Calculated properties

β-Si$_3$N$_4$(0001) with NH$_2$ and NH coverages of 6.0 and 6.0 nm⁻², band of the bend of NH bonded to two Si (mixed with the antisymmetric Si-N stretch of NH bonded to two Si; the 2nd highest in wavenumber of 3 such; one mode per cell) at the reacting site after the step Mo(CO)6 → Mo(CO)5* + CO, cell covering 1.5 square nanometres by PBEsol (remark: not checked against measurements; the product may have lower forms) → IR intensity per cell from the dynamic dipole normal to the surface 7.7 km/mol